Calculated properties

Task: estimate the ωB97M-V//r²SCAN+rVV10 result for the reaction O-[C3H9Si]* + Mn(iPr-amd)2 → O-Mn(iPr-amd)* + [C3H9Si]iPr-amd (Mn(iPr-amd)2 = bis(N,N'-diisopropylacetamidinato)manganese) at a full inhibitor layer of (dimethylamino)trimethylsilane (bound by SiMe3(NMe2) + H* → SiC3H9* + C2H7N; 2.8 per nm²), less one molecule per cell, on amorphous SiO2 with 4.1 OH per nm² (1.45 nm² cell) (remark: not checked against measurements; one patch of a glass that a learned potential made; the slab has a lower form).
Answer: ΔE_r for forming the adsorbed products from the non-interacting reactants -0.08 eV and ΔE_r for non-interacting reactants going to non-interacting products 0.54 eV

Task: estimate the r²SCAN+rVV10 result for the reaction Y(MeCp)3 → C18H20Y* + H* (by C-H scission; Y(MeCp)3 = tris(methylcyclopentadienyl)yttrium) on clean (110) facet of W (supercell area of 1.13 nm²) (remark: this method missed its lab check on barriers; crowded by its periodic images).
Answer: transition-state level, with the zero of energy at the separated reactants -3.78 eV

Q: What does transition-state theory on r²SCAN+rVV10 give for the reaction Ru(EtCp)2 → C14H17Ru* + H* (by C-H scission, on the surface's metal atoms; Ru(EtCp)2 = bis(ethylcyclopentadienyl)ruthenium) at a full inhibitor layer of butanethiol (bound by BuSH → C4H9S* + ½ H2; 5.0 per nm²), less one molecule per cell, on Mo(110) + (2×1)-O(3-fold hollow) at θ = 1/2 (1.82 nm² supercell, gas pressure 10 Pa) (remark: not checked against measurements; an unconfirmed saddle; assumes that the H is carried off; the reference layer relaxed to a lower form; with estimated vibrations)?
A: The log10(net TOF / s⁻¹) at 150 °C, without competing reactions is -19.2, the log10(net TOF / s⁻¹) at 250 °C, without competing reactions is -15.7 and the log10(net TOF / s⁻¹) at 350 °C, without competing reactions is -13.3.

Task: estimate the HSE06-D3(BJ)//r²SCAN+rVV10 result for the reaction Hf(NMe2)4 → HfC8H24N4(H)* (in which the surface's O-H bond parts, with what it took from the surface in brackets; Hf(NMe2)4 = tetrakis(dimethylamido)hafnium) at a full inhibitor layer of phenylphosphonic acid (bound by PhPO3H2 + OH* → PC6H5O3* + H* + H2O; 3.3 per nm²) on a-HfO2 (6.7 OH/nm²) (supercell area of 1.19 nm²) (remark: not checked against measurements; one patch of a glass that a learned potential made).
Answer: transition-state level, with the zero of energy at the separated reactants 0.23 eV, barrier height measured from the adsorbed state 1.28 eV and ΔE_r for forming the adsorbed products from the non-interacting reactants -0.44 eV

Task: estimate the transition-state theory on optB88-vdW//r²SCAN+rVV10 result for the reaction Mo(CO)6 → Mo(CO)5* + CO* at a full inhibitor layer of pyridine (bound by pyridine → C5H4N* + ½ H2; 4.5 per nm²) on clean TiN(100) (1.78 nm² supercell, gas pressure 10 Pa) (remark: not checked against measurements; from a constrained structure, not a true saddle; the inhibitors move aside, over an unknown barrier; with estimated vibrations).
Answer: log10 of the reaction probability at 250 °C -43.1

Q: What does optB88-vdW//r²SCAN+rVV10 give for the reaction [C6H6N]H* + Ru(EtCp)2 → [C6H6N]Ru(EtCp)* + EtCpH (Ru(EtCp)2 = bis(ethylcyclopentadienyl)ruthenium) at a full inhibitor layer of aniline (bound by aniline → C6H6N* + ½ H2; 4.0 per nm²), less one molecule per cell, on (2×2)-O/Ru(0001) with 1/4 ML of O at hcp sites (supercell area of 1.76 nm²) (remark: not checked against measurements)?
A: The transition-state level, with the zero of energy at the separated reactants is 1.25 eV, the barrier height measured from the adsorbed state is 2.33 eV, the ΔE_r for forming the adsorbed products from the non-interacting reactants is 0.59 eV and the ΔE_r for non-interacting reactants going to non-interacting products is 1.23 eV.

Task: estimate the r²SCAN+rVV10 result for the reaction O-[C6H11]* + MoO2Cl2 → O-MoOCl2(O[C6H11])* at a full inhibitor layer of 3-hexyne (bound by hexyne + H* → C6H11*; 2.7 per nm²) on amorphous WO3 with 4.1 OH/nm² (model of the native oxide on W) (supercell area of 1.46 nm²) (remark: not checked against measurements; a surface atom is drawn up, over an unknown barrier; one patch of a glass that a learned potential made).
Answer: ΔE_r for forming the adsorbed products from the non-interacting reactants 0.66 eV

Task: estimate the rev-vdW-DF2//r²SCAN+rVV10 result for H2 adsorbed on amorphous MoO3 with 4.1 OH per nm² (a model of molybdenum's native oxide), carrying the product of Ru(dmbd)(CO)3 → Ru(dmbd)(CO)2* + CO (supercell area of 1.46 nm²) (remark: not checked against measurements; one patch of a glass that a learned potential made; the precursor's own reaction is doubtful).
Answer: E_ads of the molecule (negative = bound) 0.15 eV

Task: estimate the ωB97M-V//r²SCAN+rVV10 result for the reaction O-H* + SiCl4 → O-SiCl3* + HCl on amorphous Al2O3 with 7.2 OH per nm² (1.11 nm² cell) (remark: r2SCAN+rVV10 missed its lab check on barriers; a lower path may exist; an adduct forms first, over the path's highest saddle; one patch of a glass that a learned potential made; the slab has a lower form).
Answer: transition-state energy of an earlier step on adsorption (relative to the separated reactants) -0.54 eV

Task: estimate the transition-state theory on rev-vdW-DF2//r²SCAN+rVV10 result for (cyclopentadienyl)tris(dimethylamido)hafnium adsorbed on bare W-terminated (0001) surface of WC (supercell area of 0.88 nm²) (remark: not checked against measurements).
Answer: Arrhenius E_des for intact molecular desorption at 250 °C 3.17 eV, log10 of the molecular desorption rate constant in s⁻¹ at 150 °C -13.5, log10 of the molecular desorption rate constant in s⁻¹ at 250 °C -6.2, log10 of the molecular desorption rate constant in s⁻¹ at 350 °C -1.3 and log10 of the molecular desorption rate constant in s⁻¹ at 450 °C 2.2

Task: estimate the transition-state theory on rev-vdW-DF2//r²SCAN+rVV10 result for the reaction [C8H17O3P]H* + Ru(EtCp)2 → [C8H17O3P]Ru(EtCp)* + EtCpH (Ru(EtCp)2 = bis(ethylcyclopentadienyl)ruthenium) at a full inhibitor layer of octylphosphonic acid (bound by OctPO3H2 → PC8H18O3* + ½ H2; 5.4 per nm²), less one molecule per cell, on clean (111) facet of Cu (1.48 nm² supercell, gas pressure 10 Pa) (remark: not checked against measurements; from a constrained structure, not a true saddle; the final products' energy is unknown; the reference layer relaxed to a lower form; with estimated vibrations).
Answer: log10(net TOF / s⁻¹) at 150 °C, without competing reactions -84.6, log10(net TOF / s⁻¹) at 250 °C, without competing reactions -68.6 and log10(net TOF / s⁻¹) at 350 °C, without competing reactions -57.6

Q: What does transition-state theory on r²SCAN+rVV10 give for bis(ethylcyclopentadienyl)ruthenium adsorbed on a full inhibitor layer of 3-hexyne (bound by hexyne + H* → C6H11*; 2.8 per nm²) on Cu2O(100) with bridging OH at an areal density of 5.6/nm², standing in for copper's native oxide (1.43 nm² supercell, gas pressure 10 Pa) (remark: not checked against measurements; with estimated vibrations)?
A: The log10 of the equilibrium fractional coverage by the intact molecule at 250 °C, ignoring reactions is -7.7.

Q: What does transition-state theory on r²SCAN+rVV10 give for the reaction [C4H9O3P]H* + Ru(EtCp)2 → [C4H9O3P]Ru(EtCp)* + EtCpH (Ru(EtCp)2 = bis(ethylcyclopentadienyl)ruthenium) at a full inhibitor layer of butylphosphonic acid (bound by BuPO3H2 → PC4H10O3* + ½ H2; 5.4 per nm²), less one molecule per cell, on clean (0001) facet of Co (1.47 nm² supercell, gas pressure 10 Pa) (remark: not checked against measurements; from a constrained structure, not a true saddle; the final products' energy is unknown; with estimated vibrations)?
A: The log10(net TOF / s⁻¹) at 150 °C, without competing reactions is -38.4, the log10(net TOF / s⁻¹) at 250 °C, without competing reactions is -31.3 and the log10(net TOF / s⁻¹) at 350 °C, without competing reactions is -26.5.

Task: estimate the transition-state theory on rev-vdW-DF2//r²SCAN+rVV10 result for the reaction Mo(cht)(CO)2* + H2 → Mo(cht)(CO)2(H2) (which leaves the surface) on amorphous Ta2O5 (4.7 OH·nm⁻²) following chemisorption of Mo(cht)(CO)3 as Mo(cht)(CO)2* + CO (1.27 nm² supercell, gas pressure 10 Pa) (remark: not checked against measurements; one patch of a glass that a learned potential made; the slab has a lower form).
Answer: Arrhenius activation energy referenced to the adsorbed state at 250 °C 0.77 eV, log10 of the first-order rate constant for reaction of the adsorbed species, in s⁻¹, at 250 °C 5.4, log10 of the reverse rate constant in s⁻¹ at 250 °C 9.7, Arrhenius activation energy for desorption of the gaseous product at 250 °C 0.88 eV, log10 of the first-order rate constant for desorption of the gaseous product in s⁻¹ at 250 °C 10.2 and log10 of the reaction probability at 250 °C -8.8

Task: estimate the optB88-vdW//r²SCAN+rVV10 result for the reaction MoO2Cl2 → MoO2Cl* + Cl* (opening one of the surface's Si-Ge bonds) on Si-OH/Ge-H-terminated Si0.5Ge0.5(100), every dimer having OH on its Si and H on its Ge, on alternate sides of the row (supercell area of 1.22 nm²) (remark: r2SCAN+rVV10 missed its lab check on barriers; a lower, reacted state exists; its electronic state is in doubt; one random arrangement of the alloy; other bonds change too).
Answer: barrier height measured from the adsorbed state 0.70 eV

Q: What does ωB97M-V//r²SCAN+rVV10 give for the reaction N-H* + Ru(EtCp)2 → N-Ru(EtCp)* + EtCpH (Ru(EtCp)2 = bis(ethylcyclopentadienyl)ruthenium) at a full inhibitor layer of (dimethylamino)trimethylsilane (bound by SiMe3(NMe2) + H* → SiC3H9* + C2H7N; 2.5 per nm²) on amorphous Si2N2O surface terminated with 1.7 NH2, 3.4 OH and 3.4 NH groups per nm² (supercell area of 1.18 nm²) (remark: not checked against measurements; a higher saddle may lie on the way; from a constrained structure, not a true saddle; its edge-sharing tetrahedra may be unusually reactive; one patch of a glass that a learned potential made; the slab has a lower form)?
A: The transition-state level, with the zero of energy at the separated reactants is 2.85 eV, the barrier height measured from the adsorbed state is 3.63 eV and the ΔE‡ shift of the TS level by the inhibitor (inhibited − uninhibited, best site on each) is 1.25 eV.

Q: What does transition-state theory on rev-vdW-DF2//r²SCAN+rVV10 give for the reaction MoO2Cl2 → MoOCl2* + O* at a full inhibitor layer of butanethiol (bound by BuSH → C4H9S* + ½ H2; 7.0 per nm²) on clean (111) facet of Rh (0.99 nm² supercell, gas pressure 10 Pa) (remark: not checked against measurements; an inhibitor lifts off the surface, over an unknown barrier; from a constrained structure, not a true saddle; includes a rearrangement of the surface; its electronic state is in doubt; r2SCAN+rVV10's magnetism here may be an artefact; the final products' energy is unknown; the inhibitors move aside, over an unknown barrier; with estimated vibrations)?
A: The log10(net TOF / s⁻¹) at 250 °C, without competing reactions is -49.4, the log10(net TOF / s⁻¹) at 400 °C, without competing reactions is -38.4 and the log10(net TOF / s⁻¹) at 550 °C, without competing reactions is -31.4.

Task: estimate the ωB97M-V//r²SCAN+rVV10 result for tricarbonyl(2,3-dimethylbutadiene)ruthenium adsorbed on 4H-SiC(0001) slab with every top-layer silicon atom terminated by one OH group (supercell area of 0.98 nm²) (remark: not checked against measurements; on the hexagonally stacked one of this polytype's two terraces).
Answer: E_ads of the molecule (negative = bound) -0.66 eV

Task: estimate the transition-state theory on optB88-vdW//r²SCAN+rVV10 result for bis(ethylcyclopentadienyl)ruthenium adsorbed on GaN(0001) with θ(OH) = 0.75 and θ(H2O) = 0.25 per top-layer Ga atom (supercell area of 1.05 nm²) (remark: not checked against measurements; the polar slab has an unscreened field; the slab has a lower form).
Answer: Arrhenius E_des for intact molecular desorption at 250 °C 0.88 eV, log10 of the molecular desorption rate constant in s⁻¹ at 150 °C 7.1, log10 of the molecular desorption rate constant in s⁻¹ at 250 °C 9.1, log10 of the molecular desorption rate constant in s⁻¹ at 350 °C 10.5 and log10 of the molecular desorption rate constant in s⁻¹ at 450 °C 11.4

Q: What does transition-state theory on r²SCAN+rVV10 give for the reaction Hf(MeCp)2Me(OMe) → C14H19HfO* + H* (by C-H scission; Hf(MeCp)2Me(OMe) = methoxo(methyl)bis(methylcyclopentadienyl)hafnium) on bare (001) face of TiSi2 in the C54 structure (Strukturbericht notation) (1.57 nm² supercell, gas pressure 10 Pa) (remark: this method missed its lab check on sticking probabilities; a lower, reacted state exists; assumes that the H is carried off; the saddle may be that of another motion; the slab has a lower form; with estimated vibrations)?
A: The log10(net TOF / s⁻¹) at 150 °C, without competing reactions is 4.1, the log10(net TOF / s⁻¹) at 250 °C, without competing reactions is 4.1, the log10(net TOF / s⁻¹) at 350 °C, without competing reactions is 4.0 and the log10(net TOF / s⁻¹) at 450 °C, without competing reactions is 4.0.

Task: estimate the transition-state theory on ωB97M-V//r²SCAN+rVV10 result for the reaction [C6H5O]* + Ru(EtCp)2 → EtCp* + [C6H5O]Ru(EtCp) (Ru(EtCp)2 = bis(ethylcyclopentadienyl)ruthenium) at a full inhibitor layer of phenol (bound by phenol → C6H5O* + H*; 1.7 per nm²) on a-Si3N4 with 4.3 NH2/nm² and 4.3 NH/nm² (1.16 nm² supercell, gas pressure 10 Pa) (remark: not checked against measurements; from a constrained structure, not a true saddle; its edge-sharing tetrahedra may be unusually reactive; one patch of a glass that a learned potential made; the slab has a lower form; with estimated vibrations).
Answer: log10 of the first-order rate constant for reaction of the adsorbed species, in s⁻¹, at 250 °C -43.7

Q: What does r²SCAN+rVV10 give for the reaction Mo(cht)(CO)2* + H2 → Mo(cht)(CO)(H2)* + CO on Si(100)-(2×1), with one H on each dimer atom, carrying the product of Mo(cht)(CO)3 → Mo(cht)(CO)2* + CO (supercell area of 1.18 nm²) (remark: not checked against measurements; the saddle may be that of another motion)?
A: The barrier height measured from the adsorbed state is 1.84 eV and the transition-state level, with the zero of energy at the separated reactants is 1.79 eV.

Q: What does transition-state theory on optB88-vdW//r²SCAN+rVV10 (no better than guessing on published processes) give for the initial uptake of methoxo(methyl)bis(methylcyclopentadienyl)hafnium with no inhibitor on bare Cu(111) vs. amorphous HfO2 at an F density of 6.7 nm⁻² (precursor partial pressure 10 Pa) (remark: r2SCAN+rVV10 missed its lab check on sticking probabilities; first steps on ideal surfaces, not a film's selectivity; one patch of a glass that a learned potential made; the limits are for a further step that takes 1 s or no time; the slab has a lower form; this approach missed its lab check on selectivity; uptake on Cu(111) may be too high; uptake on fluorinated HfO2 is rough)?
A: The lower limit of the decimal logarithm of the uptake rate on Cu(111) relative to that on fluorine-treated HfO2 at 150 °C is -10.3, the lower limit of the decimal logarithm of the uptake rate on Cu(111) relative to that on fluorine-treated HfO2 at 250 °C is -9.7, the lower limit of the decimal logarithm of the uptake rate on Cu(111) relative to that on fluorine-treated HfO2 at 350 °C is -9.2, the log10 uptake-rate ratio Cu(111) / fluorinated HfO2, upper limit, at 150 °C is -2.1, the log10 uptake-rate ratio Cu(111) / fluorinated HfO2, upper limit, at 250 °C is 3.1 and the log10 uptake-rate ratio Cu(111) / fluorinated HfO2, upper limit, at 350 °C is 4.7.